Computed values

MS-B86bl gives Ga4Al2BAs7 in R3m (remark: doubtful: it includes the strain energy of another functional's geometry) a formation energy of -0.27 eV per atom.
MACE-MPA-0 (machine-learned potential) predicts that Cd6ZrO8 in Fm-3m has a formation energy of -1.57 eV per atom.
DFT-PBEsol gives BaRhGeSi2 in I4mm, tetragonal a formation energy of -0.63 eV per atom.
DFT-PBEsol predicts that MgAgS2O6 in C2/m, monoclinic has a formation energy of -1.40 eV per atom.